Computed values

According to DFT (PBE), LiMnF3 in R-3c (remark: not the ground state) has a formation energy from the elements of -2.58 eV per atom.